DFT results

Formula & Symmetry & Functional & Remark & Result \\
\hline
CoLaSi & P2$_1$/c & DFT-r2SCAN & - & second-order elastic constant C$_{44}$ 34.3 GPa; second-order elastic constant C$_{55}$ 30.3 GPa; second-order elastic constant C$_{66}$ 40.3 GPa; second-order elastic constant C$_{15}$ -21.4 GPa; second-order elastic constant C$_{25}$ 5.0 GPa; second-order elastic constant C$_{35}$ 3.6 GPa \\
Zn$_{10}$AuPt$_4$ & R-3m & DFT-r2SCAN & - & minimum platinum–zinc bond distance d$_{min}$ 2.51 angstrom; minimum gold–zinc bond distance d$_{min}$ 2.60 angstrom \\
Bi$_2$PtMg$_6$ & P-62m & DFT-r2SCAN & metallic, and in good metals electrons carry most of the heat & bulk-to-shear modulus ratio 4.26; longitudinal acoustic velocity 3.27 km s⁻¹; transverse elastic wave velocity v$_t$ 1.38 km s⁻¹; v$_m$ 1.56 km s⁻¹; Debye temperature θ$_D$ 164 K; theoretical minimum κ$_L$ 0.42 W/(m·K) \\
ZnNi$_2$Zr & Fm-3m & DFT-r2SCAN & - & unscreened Drude plasma energy 4.88 eV; lowest bulk plasmon energy 14.97 eV; absorptance averaged over the solar spectrum in the opaque limit 42 %; daylight transmittance of a 10 nm film 27 %; interband ε$_2$ averaged over 800–2500 nm 32 \\
Ag2Ni2PtO6 & C2/m & r2SCAN+U & - & avg. Bader vol. (Ag) 17.3 Å³; avg. Bader vol. (Ni) 7.9 Å³; avg. Bader vol. (Pt) 12.5 Å³; avg. Bader vol. (O) 11.3 Å³ \\
CaAl3 & R-3m & DFT-r2SCAN & - & Ca 3d PDOS at E$_F$ (states/eV/Ca atom) 0.35; Al 3p PDOS at E$_F$ (states/eV/Al atom) 0.29 \\
CdSn2O2IBr & Cm & r2SCAN+rVV10 & - & in-plane electron mass 0.30 m0; m*$_{DOS}$ (electrons) 0.56 m0; N$_C$ (300 K) 1e+19 cm⁻³; splitting between the lowest and second-lowest conduction bands 0.62 eV; hole effective mass 0.87 m0; in-plane m$_h$* 0.63 m0 \\
Sn$_3$Pt$_2$IrLa$_3$ & P-62m & DFT-HSE06 & - & computed E$_g$ 0.00 eV \\